Simulation summary

Q: What does HISS give for a Zr_Ti center in TiB2 [P-3m1] (1 out of 18)?
A: The DOS near EF (about ±0.4 eV) is 0.101 states/eV per atom.

Task: estimate the HSE06 hybrid DFT result for ZrIn2Ga [P4/mmm].
Answer: DOS near EF (about ±0.4 eV) 0.348 states/eV per atom

Q: What does HISS give for a neutral Se vacancy (next to 6 In) in In5GaTe4Se2 [P3m1] (36-atom cell)?
A: The DOS near EF (about ±0.4 eV) is 0.252 states/eV per atom.

Q: What does HSE06 hybrid DFT give for Ti3Pt2Si3 [Cmcm]?
A: The DOS near EF (about ±0.4 eV) is 0.411 states/eV per atom.

Q: What does DFT (PBEsol) give for a Cd_Li center in LiTbCu2P2 [C2/m] (1 out of 4)?
A: The DOS near EF (about ±0.4 eV) is 1.057 states/eV per atom, the spin polarization ratio near the Fermi energy is -88.35 %, the net magnetic moment of the simulation cell (spin only) is 23.3 μ_B and the largest atomic spin magnetic moment is 5.799 μ_B.

Task: estimate the DFT (PBEsol) result for an As_Cu center in Ba2CuO3 [Immm] (1 out of 5).
Answer: DOS near EF (about ±0.4 eV) 0.110 states/eV per atom

Q: What does HSE06 hybrid DFT give for Ta11Mo5 [Pm]?
A: The DOS near EF (about ±0.4 eV) is 0.858 states/eV per atom.

Q: What does DFT-LDA give for an Au_Ag center (next to 8 Ag and 4 Cu) in Ag4Cu [I4/mmm] (1 out of 20)?
A: The DOS near EF (about ±0.4 eV) is 0.262 states/eV per atom.